## tetragonal Be1 Cu2 Ge1 Te4 in I-42m
HSE06 hybrid DFT results
remark: doubtful
calculated lowest direct bandgap: 0.412 eV

## tetragonal Ca2 F6 Mg1 in I4/mmm
WC results
ΔE$_f$: -3.80 eV per atom